Computed values

| Crystal | Symmetry | Theory | Frequency of the lowest Γ-point optical mode (negative values denote imaginary frequencies) [cm-1] |
|---|---|---|---|
| Sb3Se2S | P-3m1 | PET-MAD-S 1.6 (machine-learned potential) | 45.67 |